First-principles data

[DFT-HSE06] SrCuIn2Ge in #107: atomic volume = 23.3 Å3/atom
[DFT-r2SCAN] Fe3In in #221: atomic volume = 13.9 Å3/atom